Simulation summary

Ba2HgAsSb (P21/m), (100) surface, 15.3 Å film by HSE12s → electron affinity 2.44 eV
Ta3TiC3Si (#8), neutral H_{i} center, 24-atom simulation cell by DFT-r2SCAN (remark: doubtful: this method may have relaxed the cell to another structure than the given one) → DOS within ~0.4 eV of EF 0.282 states/eV per atom